Simulation summary

With r2SCAN+rVV10, we obtain for C4H6S4 (space group P21/c) a mean electron mass of 2.70 electron masses.
With r2SCAN+U+rVV10, we obtain for FeGeF<sub>4</sub> (space group C2/c, #15) a mean electron mass of 0.99 electron masses.